Calculated properties

crystal; system; functional; remark; log10 of the high-pressure rate constant in s⁻¹ (200 °C); log10 of the high-pressure rate constant in s⁻¹ (300 °C); log10 of the high-pressure rate constant in s⁻¹ (400 °C)
gas-phase reaction GaH2Et → GaH3 + C2H4; -; transition-state theory on ωB97M-V//PBE0-D3(BJ); not checked against measurements; -3.1; -0.4; 1.5
gas-phase reaction In(tBu)3 → InH(tBu)2 + Me2C=CH2; -; transition-state theory on ωB97M(2)//PBE0-D3(BJ); not checked against measurements; -4.2; -1.2; 0.9
gas-phase reaction Zn(NiPr2)2 → ZnH(NiPr2) + iPrN=CMe2; -; transition-state theory on r2SCAN-D4//PBE0-D3(BJ); not checked against measurements; -4.6; -1.4; 0.8
gas-phase reaction SnH2 → Sn + H2; -; transition-state theory on CCSD(T)//ωB97M-V; "not checked against measurements; the products need a change of spin"; -1.4; 1.1; 2.9
gas-phase reaction ZnMe(NEtMe) → ZnMe(NHMe) + C2H4; -; transition-state theory on CCSD(T)//PBE0-D3(BJ); not checked against measurements; -16.0; -10.9; -7.2
gas-phase reaction Zr(nBu)(NMe2)3 → ZrH(NMe2)3 + C4H8; C4H8: 1-butene; transition-state theory on CCSD(T)//PBE0-D3(BJ); not checked against measurements; -1.6; 0.9; 2.7
gas-phase reaction Si(NMe2)3(OtBu) → Si(NMe2)3(OH) + Me2C=CH2; -; transition-state theory on ωB97M(2)//PBE0-D3(BJ); not checked against measurements; -12.8; -8.1; -4.8
gas-phase reaction SnMe3(NiPr2) → SnMe3(NHiPr) + propene; -; transition-state theory on ωB97M(2)//PBE0-D3(BJ); not checked against measurements; -15.3; -10.4; -6.8
gas-phase reaction Hf(NMe2)3(OEt) → Hf(NMe2)3(OH) + C2H4; -; transition-state theory on ωB97M-V//PBE0-D3(BJ); not checked against measurements; -17.9; -12.4; -8.6
gas-phase reaction Ca(NEt2)2 → CaH(NEt2) + EtN=CHMe; -; transition-state theory on PBE0-D3(BJ); "not checked against measurements; the saddle lies below the separated products"; 1.7; 4.9; 6.2
gas-phase reaction P(NiPr2)3 → PH(NiPr2)2 + iPrN=CMe2; -; transition-state theory on PBE0-D3(BJ); not checked against measurements; -20.9; -14.8; -10.5
gas-phase reaction SiF3(OEt) → SiHF3 + MeCHO; -; transition-state theory on r2SCAN-D4//PBE0-D3(BJ); not checked against measurements; -19.1; -13.4; -9.4
gas-phase reaction Hf(MeCp)(NMe2)3 → Hf(MeCp)H(NMe2)2 + MeN=CH2; -; transition-state theory on PBE0-D3(BJ); not checked against measurements; -10.2; -6.3; -3.4
gas-phase reaction InH2(OiPr) → InH + iPrOH; -; transition-state theory on PBE0-D3(BJ); not checked against measurements; -5.7; -2.4; -0.1
the gas-phase reaction ZnMe(NEt2) → ZnMe(NHEt) + C2H4; -; transition-state theory on r2SCAN-D4//PBE0-D3(BJ); not checked against measurements; -14.8; -9.8; -6.3
gas-phase reaction BH2(OEt) → BH + EtOH; -; transition-state theory on PBE0-D3(BJ); "not checked against measurements; the saddle lies below the separated products"; -39.6; -29.6; -22.6
gas-phase reaction In(iPr)Cl2 → InHCl2 + propene; -; transition-state theory on PBE0-D3(BJ); not checked against measurements; -9.9; -5.8; -3.0
the gas-phase reaction Zr(vinyl)(NMe2)3 → ZrH(NMe2)3 + C2H2; -; transition-state theory on r2SCAN-D4//PBE0-D3(BJ); "not checked against measurements; the saddle lies below the separated products"; -7.7; -4.0; -1.4
the gas-phase reaction SiH3(NC4H8) → SiH2 + pyrrolidine; NC4H8: pyrrolidino; transition-state theory on ωB97M(2)//PBE0-D3(BJ); "not checked against measurements; the saddle lies below the separated products"; -17.7; -12.2; -8.4
the gas-phase reaction TaF4(NHMe) → TaHF4 + HN=CH2; -; transition-state theory on ωB97M-V//PBE0-D3(BJ); "not checked against measurements; the saddle lies below the separated products"; -9.0; -5.1; -2.4
gas-phase reaction Ta(NtBu)(OiPr)3 → Ta(NtBu)(OH)(OiPr)2 + propene; -; transition-state theory on ωB97M(2)//PBE0-D3(BJ); not checked against measurements; -14.3; -9.3; -5.7
the gas-phase reaction Te(NEtMe)2 → Te(NHMe)(NEtMe) + C2H4; -; transition-state theory on CCSD(T)//PBE0-D3(BJ); not checked against measurements; -15.6; -10.5; -7.0
gas-phase reaction ZrCl3(NEtMe) → ZrCl3(NHMe) + C2H4; -; transition-state theory on r2SCAN-D4//PBE0-D3(BJ); not checked against measurements; -18.3; -12.7; -8.7
the gas-phase reaction W(NMe2)6 → WH(NMe2)5 + MeN=CH2; -; transition-state theory on ωB97M-V//PBE0-D3(BJ); not checked against measurements; -14.7; -9.7; -6.1
gas-phase reaction GeH3(OMe) → GeH2 + MeOH; -; transition-state theory on ωB97M-V//PBE0-D3(BJ); not checked against measurements; -12.6; -8.0; -4.8
gas-phase reaction GeH3(NH2) → GeH2 + NH3; -; transition-state theory on CCSD(T)//PBE0-D3(BJ); not checked against measurements; -13.4; -8.7; -5.4
gas-phase reaction SiH2Br2 → SiHBr + HBr; -; transition-state theory on ωB97M-V; not checked against measurements; -16.0; -10.7; -7.0
the gas-phase reaction GeH3(iBu) → GeH2 + isobutane; -; transition-state theory on r2SCAN-D4//PBE0-D3(BJ); not checked against measurements; -11.7; -7.3; -4.2
the gas-phase reaction Zr(NMe2)3(NEt2) → ZrH(NMe2)3 + EtN=CHMe; -; transition-state theory on ωB97M-V//PBE0-D3(BJ); "not checked against measurements; the saddle lies below the separated products"; -4.0; -1.0; 1.1
gas-phase reaction Zr(NMe2)3(OEt) → Zr(NMe2)3(OH) + C2H4; -; transition-state theory on PBE0-D3(BJ); not checked against measurements; -17.3; -11.9; -8.1
the gas-phase reaction InH2(OiPr) → InH3 + Me2CO; -; transition-state theory on CCSD(T)//PBE0-D3(BJ); not checked against measurements; 1.3; 3.4; 4.8
gas-phase reaction BMe2(OiPr) → BMe2(OH) + propene; -; transition-state theory on r2SCAN-D4//PBE0-D3(BJ); not checked against measurements; -11.7; -7.2; -4.0